Calculated properties

Calculations on an O atom (bonded to 1 In, 1 Ga and 1 Zn; 2.71 Å from the defect) at interstitial H (charge -1; as H on metal; nearest metals Ga at 1.6 Å, Ga at 2.0 Å, Ga at 2.8 Å, Zn at 3.3 Å and In at 3.4 Å) in reduced-density amorphous InGaZnO4 (ρ = 4.75 g cm⁻³) with LAK on r2SCAN geometries (remark: such values missed their lab check; a learned potential made the glass; usually not the lowest form at this charge) yield a quadrupole coupling C_Q of ¹⁷O of 5.77 MHz.